First-principles data

- Mg₃MoN₄ (Pmn2₁, #31): r2SCAN electronic permittivity by r2SCAN 4.88